compound  space group  case  theory  gaps to the conduction edge at other points (near k = (0, 0.07, 1.04)) [eV]  gaps to the conduction edge at other points (near k = (0.07, 0.07, 0)) [eV]  gaps to the conduction edge at other points (zone-boundary point k = (0.5, 0, 0.5)) [eV]  gaps to the conduction edge at other points (near k = (0.23, 0, 0.8)) [eV]
Bi0.467Sb1.533Te3  R-3m  random alloy  HSE  0.65  0.74  0.76  0.86